Calculated properties

r2SCAN run on rock salt gallium telluride(100) finished: WF = 4.69 eV
PBEsol run on SmCo₂Si₂(103) (I4/mmm), no spin finished: WF = 4.07 eV
r2SCAN run on Pd₄SiAs(102) (Pnma) finished: WF = 4.66 eV
r2SCAN run on TaNb₂Pd(010) (Cmmm) finished: WF = 4.40 eV
r2SCAN run on Fe₂Co₁₃(111) (C2/m) finished: WF = 4.01 eV
r2SCAN+rVV10 run on Cu3Au-type Pd₃Sn(110) finished: WF = 4.67 eV
r2SCAN run on SmMg2Pt (Cmcm), (112) surface finished: WF = 3.64 eV
r2SCAN run on BaAu5 (P6/mmm), (11-20) surface finished: WF = 4.24 eV